First-principles data

## ZnAl₆SiN₈ (space group Pm, monoclinic), +0.75% biaxial strain in the (010) plane
DFT-PBE results
remark: without LO-TO splitting
maximum zone-center phonon frequency (no LO-TO splitting): 840 1/cm